At the r2SCAN meta-GGA level, ZrTaAl2 (P4/mmm) shows a resistivity ρ at 300 K of 15 μΩ·cm.
Experimentally, unstrained YB2 (P6/mmm) has a resistivity of 39 μΩ cm (298 K). According to r2SCAN meta-GGA, AlB2-type yttrium diboride (+0.75% biaxial strain parallel to (10-10)) has a resistivity ρ at 300 K of 15 μΩ·cm.
When unstrained ZrN (rock-salt, Fm-3m) is measured, the resistivity is 13.6 μΩ cm (bulk, approximate). According to GGA-PBEsol, B1 zirconium(III) nitride (+0.75% shear, axes [110] and [001]) has a resistivity ρ at 300 K of 11 μΩ·cm.
In the lab, In (I4/mmm) at ambient pressure shows a resistivity of 8.2 μΩ cm (273 K). At the r2SCAN meta-GGA level, indium metal (I4/mmm, no. 139) (under 1 GPa) shows a resistivity ρ at 300 K of 9 μΩ·cm.
According to GGA-PBEsol, NbMoSi4 (Cmmm) has a resistivity ρ at 300 K of 15 μΩ·cm.
According to r2SCAN meta-GGA, WNb (Pm-3m, no. 221) (using the WMo cell parameters) has a resistivity ρ at 300 K of 3 μΩ·cm.